DFT results

compound; symmetry; functional; shear modulus (Hill average) [GPa]; Young's modulus (Hill average) [GPa]; Poisson's ratio (Hill average); longitudinal speed of sound in a polycrystal [km/s]; transverse speed of sound in a polycrystal [km/s]; elastic Debye temperature [K]
monoclinic In₂AlGaSe₄; C2; MACE-MPA-0 (machine-learned potential); 8.31; 21.21; 0.276; 2.387; 1.329; 144.6